Simulation summary

## wurtzite aluminium nitride, zinc–sulfur defect pair (ZnAl–SN), charge +1, spin 1/2, about Cs symmetry, nucleus: S with 3 Al at 2.19 to 2.27 Å and 1 Zn at 2.23 Å, part of the defect, 3.22 Å from the atom with the most spin
DD-PBE0 on HSE06 geometries results
e²Qq/h of ³³S: -3.79 MHz
Voronoi atomic spin population ρ: 0.045 electrons

## magnesium monoxide in Fm-3m, sulfur substitutional on oxygen (SO), charge +3, spin 1/2, about C1 symmetry, nucleus: S with 1 O at 1.69 Å and 6 Mg at 2.20 to 2.74 Å, part of the defect and with the most spin
r²SCAN on HSE06 geometries results
remark: this charge is never the stable one; the sign means little, as η is near 1
e²Qq/h of ³³S: -50.9 MHz

## zinc-blende SiGe, sulfur substitutional on silicon (SSi), an ordered alloy, charge +1, spin 1/2, about Td symmetry, nucleus: S with 4 Ge at 2.51 Å, part of the defect, 2.51 Å from the atom with the most spin
PBEsol on HSE06 geometries results
e²Qq/h of ³³S: 0.00 MHz
Voronoi atomic spin population ρ: 0.063 electrons

## alpha-quartz SiO2 in P3221, C on Si's site next to S on O's site, charge +1, spin 1/2, about C1 symmetry, nucleus: S with 1 Si at 2.09 Å, part of the defect and with the most spin
r²SCAN on HSE06 geometries results
e²Qq/h of ³³S: -42.4 MHz
Voronoi atomic spin population ρ: 0.866 electrons

## cubic diamond (carbon), silicon–sulfur defect pair (SiC–SC), charge -1, spin 1/2, about Cs symmetry, nucleus: S with 3 C at 1.72 to 1.97 Å and 1 Si at 1.93 Å, part of the defect, 1.97 Å from the atom with the most spin
r²SCAN on HSE06 geometries results
e²Qq/h of ³³S: -20.2 MHz
Voronoi atomic spin population ρ: 0.238 electrons

## diamond cubic elemental silicon, nickel–sulfur defect pair (Ni_i–S_Si), charge +1, spin 1/2, about C1 symmetry, nucleus: S with 1 Ni at 2.22 Å and 3 Si at 2.29 to 2.49 Å, part of the defect, 2.22 Å from the atom with the most spin
r²SCAN on HSE06 geometries results
e²Qq/h of ³³S: 19.2 MHz
Voronoi atomic spin population ρ: 0.066 electrons

## m-hafnium(IV) oxide, sulfur–carbon defect pair (SO–CO), charge -1, spin 1/2, on the O site with 4 Hf at a mean 2.20 Å and the O site with 3 Hf at a mean 2.08 Å, about C1 symmetry, nucleus: S with 4 Hf at 2.37 to 3.02 Å, 1 C at 2.39 Å and 1 O at 2.70 Å, part of the defect, 2.39 Å from the atom with the most spin
r²SCAN on HSE06 geometries results
remark: this charge is never the stable one; the sign means little, as η is near 1
e²Qq/h of ³³S: 11.8 MHz

## 4H-SiC in P63mc, O on C's site next to S on C's site, 4H polytype, charge +1, spin 1/2, on the hexagonal site of C and the hexagonal site of C, about C1 symmetry, nucleus: S with 4 Si at 2.15 to 2.48 Å, part of the defect, 3.61 Å from the atom with the most spin
r²SCAN on HSE06 geometries results
remark: probably depends on the cell's size; sensitive to the k-mesh
e²Qq/h of ³³S: 8.32 MHz
Voronoi atomic spin population ρ: 0.029 electrons